{"compound": "ordered Sn0.4Ge0.2Si0.4", "space_group": "C2/m, #12", "system": "(110) face, film thickness: 8.2 Å, termination: H", "method": "HSEsol", "remark": "doubtful: this k-mesh is coarse for a metal", "ionization energy [eV]": 5.12}
{"compound": "Zn2Cd5S6Se", "space_group": "R3m, #160", "system": "neutral S vacancy defect (site 3 of 6), 42-atom cell, chemical potentials of the pure elements", "method": "LDA", "remark": "doubtful: it includes the strain energy of another functional's geometry", "formation energy [eV]": 3.20}
{"compound": "TaVMoRu", "space_group": "P4mm", "system": "Re substituting for Mo, 1 in 8", "method": "PBEsol", "density of states within about 0.4 eV of the Fermi level [states/eV per atom]": 0.623}
{"compound": "SrBa2Cl6", "space_group": "P-62m, #189", "system": "Se-on-Cl substitution (12-fold site), 1 in every 36 substituted", "method": "DD-RSH-CAM", "remark": "doubtful", "calculated widest gap near the Fermi level [eV]": 3.410}
{"compound": "Co4ZrP2", "space_group": "P4_2/mnm, #136", "system": "(001) face, 5.2 Å thick layer", "method": "r²SCAN", "density of states within about 0.2 eV of the Fermi level [states/eV per atom]": 0.623, "spin polarisation near the Fermi level [%]": -12.78, "largest spin moment on one atom [μB]": 1.638}
{"compound": "Nb3Pd2Al3", "space_group": "P-62m", "method": "rev-vdW-DF2", "density of states within about 0.4 eV of the Fermi level [states/eV per atom]": 0.618}
{"compound": "Ag8Rh", "space_group": "I4/mmm, #139", "method": "PET-OMAD-S (machine-learned potential)", "elastic constant C44 [GPa]": 59.80, "Poisson's ratio (Hill average)": 0.349, "longitudinal speed of sound in a polycrystal [km/s]": 4.057, "transverse speed of sound in a polycrystal [km/s]": 1.952, "elastic Debye temperature [K]": 258.0}
{"compound": "SnIr2Sr2", "space_group": "C2/c, #15", "system": "(010) face, 9.1 Å thick layer", "method": "HSE06", "calculated band gap [eV]": 0.00}
{"compound": "AcFBrI", "system": "neutral Ac vacancy defect in a sheet, supercell size: 36 atoms", "method": "PBEsol", "remark": "doubtful", "ionization energy [eV]": 6.45}
{"compound": "Al5Co2", "space_group": "P6_3/mmc, #194", "system": "Ag-on-Co substitution (12-fold site), 1 in every 8 substituted", "method": "SevenNet-0 (machine-learned potential)", "substitution energy [eV]": 1.61}
{"compound": "HfNi2Cu", "space_group": "I4/mmm", "system": "Sc substituting for Hf, 1 in 8", "method": "r2SCAN+rVV10", "density of states within about 0.4 eV of the Fermi level [states/eV per atom]": 0.394}
{"compound": "CN", "space_group": "Pnnm", "system": "Se substituting for N, 1 in 32", "method": "HSE06", "substitution energy [eV]": 9.50}
{"compound": "Cu3Pt6WMo2", "space_group": "Cmmm, #65", "method": "r²SCAN", "density of states within about 0.4 eV of the Fermi level [states/eV per atom]": 0.534}
{"compound": "Ga2BAs3", "space_group": "I-4m2, #119", "system": "(100) face, 9.4 Å thick layer", "method": "LDA", "remark": "doubtful: it includes the strain energy of another functional's geometry", "surface energy [J/m2]": 0.83}
{"compound": "Sn3Pb3S2Se4", "space_group": "P-3m1, #164", "method": "r²SCAN", "lattice constant a [Å]": 4.262, "lattice constant c [Å]": 20.92, "density [g/cm³]": 6.851, "mean distance to the nearest neighbour [Å]": 3.000, "shortest distance between two atoms [Å]": 2.990}
{"compound": "Cu2Ge3O8", "space_group": "C2/m, #12", "system": "(100) face, 4.8 Å thick layer", "method": "HSE06", "remark": "not the ground state", "electron affinity [eV]": 4.67}
{"compound": "InAuLu", "space_group": "P-62m, #189", "system": "(10-10) face, 6.7 Å thick layer", "method": "HSE06", "calculated band gap [eV]": 0.00}
{"compound": "CuPt2", "space_group": "P3m1, #156", "system": "Ag-on-Cu substitution (next to 3 Cu and 9 Pt), 1 in every 12 substituted", "method": "r²SCAN", "density of states within about 0.4 eV of the Fermi level [states/eV per atom]": 0.769}
{"compound": "Ga4ZnBa2Ge3", "space_group": "P-4m2, #115", "method": "r²SCAN", "lattice constant a [Å]": 4.705, "lattice constant c [Å]": 10.23}
{"compound": "Al2NiRu2", "space_group": "I4mm, #107", "system": "(110) face, 4.2 Å thick layer", "method": "MVS", "density of states within about 0.2 eV of the Fermi level [states/eV per atom]": 0.928}
{"compound": "NaGeBiTe3", "space_group": "P3m1, #156", "method": "r²SCAN", "volume [Å³/atom]": 31.1}
{"compound": "AuCu3Rb4O8", "space_group": "Cm, #8", "method": "GW (G0W0@r2SCAN)", "calculated band gap [eV]": 3.18}
{"compound": "Ga8Cu3Ge4", "space_group": "C2, #5", "method": "LDA", "density of states within about 0.4 eV of the Fermi level [states/eV per atom]": 0.312}
{"compound": "LaRhGa", "space_group": "P63/mmc", "system": "(11-20) surface, 6.5 Å film", "method": "PET-OMAD-S (machine-learned potential)", "remark": "doubtful: the cell's symmetry or starting geometry may have kept it from a lower structure", "surface energy [J/m2]": 1.16}